| crystal | space group | system | method | remark | result |
|---|---|---|---|---|---|
| mercury zinc sulfide (Hg2Zn3S5) | R3m | - | DFT-PBEsol | - | enthalpy of formation -0.54 eV/atom |
| Au1 Bi1 Ge1 | P3m1 | - | DFT-HSE06 | - | electronic DOS in a window of about ±0.2 eV centered on the Fermi energy 0.332 states/eV per atom; Fermi-surface average of vF 10.07 10⁵ m/s |
| lithium indium aluminum selenide (Li3InAl2Se6) | I-4 | - | DFT-PBEsol | - | electron band mass 0.28 m0 |
| Al1 In3 P3 Sb1 | Pmm2 | on the lattice of In3AlAs3Sb | PET-OMat-S (machine-learned potential) | - | lowest ω_opt(Γ) (< 0 if imaginary) 61.97 1/cm |
| BaMgAg2In intermetallic | I-4m2 | - | DFT-r2SCAN | without LO-TO splitting | top zone-centre optical mode 182 1/cm |
| O8 S1 Se1 W2 | Cm | - | BLYP | doubtful: it includes the strain energy of another functional's geometry | enthalpy of formation -1.37 eV/atom |
| SrLuAuSTe2 | Cmcm | - | PBE0 | - | calculated energy band gap 2.11 eV |
| Nb4Mo3Pt intermetallic | Pmmm | +4.5% biaxial strain in the (001) plane | MACE-MPA-0 (machine-learned potential) | without LO-TO splitting | top zone-centre optical mode 219 1/cm |